## triclinic TlClBr₂ (P1)
HSE06+D3(BJ) results
electron effective mass: 0.40 m_e

## trigonal Cd₂Pb₂SeTe₃ (P3m1)
BEEF-vdW results
electron effective mass: 0.24 m_e